| Crystal | Space group | System | Method | Remark | Zr 3d core-level shift relative to the perfect crystal [eV] |
|---|---|---|---|---|---|
| monoclinic ZrO2 | #14 | silicon–vacancy complex (Si(Zr)–V(O)), charge +2, on the O site with 4 Zr at 2.15 to 2.27 Å and the O site with 3 Zr at 2.05 to 2.16 Å, atom: Zr with 6 O at 2.02 to 2.24 Å, 2.2 Å from the defect | PBEsol ΔSCF on r2SCAN geometries | such values missed their lab check, which had only other elements | 0.60 |
| ZrHfO4 | #7 | yttrium–vacancy complex (Y(Hf)–V(O)), polar orthorhombic phase, Hf and Zr in alternate (001) planes, charge +1, on the O site with 2 Hf at 2.04 to 2.13 Å and 1 Zr at 2.17 Å, atom: Zr with 6 O at 2.01 to 2.18 Å, 2.4 Å from the defect | HSE06 ΔSCF on r2SCAN geometries | such values missed their lab check, which had only other elements | 0.19 |